Simulation summary

We ran r2SCAN meta-GGA on the asymmetric 55.9° tilt grain boundary about [110], (-1 1 11)/(-7 7 5) in CsCl-type RuAl and found that its site-to-nucleus distance of the largest interstitial site is 2.04 Å.

We ran HSE06 hybrid DFT on interstitial Si (Si_i) in h-boron nitride (atoms exchanged with reservoirs of the pure elements) (remark: a lower state may be missing; not checked against measurements) and found that its formation energy at the VBM for charge state -2 is 15.55 eV and its formation energy at the VBM for charge state -3 is 21.00 eV.

We ran rev-vdW-DF2 on a coherent epitaxial Ti film on V(100) (remark: the same calculation in r2SCAN+rVV10 missed its lab check on wetting) and found that its incremental formation energy per atom of layer 1 vs. unstrained bulk metal (negative values indicate wetting) is -0.48 eV, its per-atom energy of added monolayer 2 with the unstrained bulk metal as zero is 0.21 eV, its per-atom energy of added monolayer 3 with the unstrained bulk metal as zero is 0.04 eV, its difference in surface energy between the 1 ML-covered and clean substrate, film atoms referenced to the bulk metal is -0.86 J/m^2, its mean adatom binding energy in the first ML, gas-phase atom reference (positive = bound) is 5.86 eV and its first-monolayer subsurface energy relative to the surface overlayer, per atom (negative if burial is favoured) is 0.84 eV.

When gaseous GaCl2I (name: dichloroiodogallium) is calculated with PBE0-D3(BJ)//ωB97X-D3(BJ), the ionization energy without geometry relaxation is 10.17 eV.